Simulation summary

Q: What does r²SCAN give for tetragonal copper magnesium manganese sulfide (Cu₂MgMnS₄) in I-42m?
A: The plasma energy is 2.01 eV, the rms electron group velocity at E_F is 3.11 ×10⁵ m/s, the product of resistivity and mean free path is 43.3 ×10⁻¹⁶ Ω m², the lowest Drude plasma frequency is 1.89 eV, the plasma frequency along the direction where it is highest is 2.24 eV and the ρλ product along the best axis is 36.2 ×10⁻¹⁶ Ω m².

Q: What does r²SCAN give for YPdSn in P-62m?
A: The plasma energy is 3.47 eV, the rms electron group velocity at E_F is 4.31 ×10⁵ m/s, the product of resistivity and mean free path is 18.8 ×10⁻¹⁶ Ω m², the lowest Drude plasma frequency is 2.85 eV, the plasma frequency along the direction where it is highest is 4.47 eV and the ρλ product along the best axis is 12.3 ×10⁻¹⁶ Ω m².

Task: estimate the r²SCAN result for CaZn2 in Imma.
Answer: plasma energy 4.58 eV, rms electron group velocity at E_F 5.97 ×10⁵ m/s, product of resistivity and mean free path 15.6 ×10⁻¹⁶ Ω m², lowest Drude plasma frequency 4.09 eV, plasma frequency along the direction where it is highest 5.04 eV and ρλ product along the best axis 14.2 ×10⁻¹⁶ Ω m²

Task: estimate the r2SCAN+rVV10 result for tetragonal barium calcium arsenide (BaCaAs) in I4/mmm.
Answer: plasma energy 1.48 eV, rms electron group velocity at E_F 3.46 ×10⁵ m/s, product of resistivity and mean free path 80.9 ×10⁻¹⁶ Ω m², lowest Drude plasma frequency 0.27 eV, plasma frequency along the direction where it is highest 1.80 eV and ρλ product along the best axis 54.7 ×10⁻¹⁶ Ω m²

Task: estimate the r²SCAN result for orthorhombic intermetallic Sc₂Cu₂Sn in Cmmm.
Answer: plasma energy 4.20 eV, rms electron group velocity at E_F 3.80 ×10⁵ m/s, product of resistivity and mean free path 12.3 ×10⁻¹⁶ Ω m², lowest Drude plasma frequency 3.01 eV, plasma frequency along the direction where it is highest 5.68 eV and ρλ product along the best axis 7.89 ×10⁻¹⁶ Ω m²

Q: What does r²SCAN give for monoclinic rhodium iridium sulfide (Rh₂Ir₃S₈) in C2/m?
A: The plasma energy is 1.58 eV, the rms electron group velocity at E_F is 1.84 ×10⁵ m/s, the product of resistivity and mean free path is 39.3 ×10⁻¹⁶ Ω m², the lowest Drude plasma frequency is 1.16 eV, the plasma frequency along the direction where it is highest is 1.81 eV and the ρλ product along the best axis is 30.2 ×10⁻¹⁶ Ω m².

Q: What does r²SCAN give for orthorhombic intermetallic Er₂Co₂Al in Immm?
A: The plasma energy is 2.47 eV, the rms electron group velocity at E_F is 2.46 ×10⁵ m/s, the product of resistivity and mean free path is 21.5 ×10⁻¹⁶ Ω m², the lowest Drude plasma frequency is 2.15 eV, the plasma frequency along the direction where it is highest is 2.79 eV and the ρλ product along the best axis is 18.3 ×10⁻¹⁶ Ω m².

Q: What does r²SCAN give for MgHfPd2Bi2 in I-42d?
A: The plasma energy is 0.32 eV, the rms electron group velocity at E_F is 2.43 ×10⁵ m/s, the lowest Drude plasma frequency is 0.26 eV and the plasma frequency along the direction where it is highest is 0.35 eV.

Task: estimate the r²SCAN result for tetragonal intermetallic NbW₄Cr in P4/mmm.
Answer: plasma energy 6.58 eV, rms electron group velocity at E_F 7.77 ×10⁵ m/s, product of resistivity and mean free path 9.29 ×10⁻¹⁶ Ω m², lowest Drude plasma frequency 6.07 eV, plasma frequency along the direction where it is highest 6.82 eV and ρλ product along the best axis 8.75 ×10⁻¹⁶ Ω m²

Q: What does r²SCAN give for PtCu7 in Fm-3m?
A: The plasma energy is 6.20 eV, the rms electron group velocity at E_F is 8.46 ×10⁵ m/s and the product of resistivity and mean free path is 11.3 ×10⁻¹⁶ Ω m².

Task: estimate the r²SCAN result for orthorhombic ordered Ba₀.₇₅Sr₀.₂₅Ag in Pmm2.
Answer: plasma energy 3.35 eV, rms electron group velocity at E_F 4.62 ×10⁵ m/s, product of resistivity and mean free path 22.1 ×10⁻¹⁶ Ω m², lowest Drude plasma frequency 2.52 eV, plasma frequency along the direction where it is highest 3.92 eV and ρλ product along the best axis 17.0 ×10⁻¹⁶ Ω m²

Q: What does r²SCAN give for orthorhombic intermetallic LaZnAl in Ima2?
A: The plasma energy is 2.00 eV, the rms electron group velocity at E_F is 3.48 ×10⁵ m/s, the product of resistivity and mean free path is 46.3 ×10⁻¹⁶ Ω m², the lowest Drude plasma frequency is 1.82 eV, the plasma frequency along the direction where it is highest is 2.29 eV and the ρλ product along the best axis is 36.8 ×10⁻¹⁶ Ω m².